MACE-MPA-0 (machine-learned potential) gives TaNbS4 (P2/m) (remark: doubtful: it includes the strain energy of another functional's geometry) an alloy formation enthalpy from the P-3m1 parent compounds TaS2 and NbS2 of -7.625 meV per atom.